Computed values

compound  space group  functional  ε″ (interband, 0.5 eV)  ε″ (interband, 0.75 eV)  ε″ (interband, 1 eV)  ε″ (interband, 1.25 eV)  ε″ (interband, 1.5 eV)  ε″ (interband, 2 eV)
trigonal LaMg2N2  P-3m1  r2SCAN meta-GGA  0.00  0.00  0.04  1.3  1.8  1.0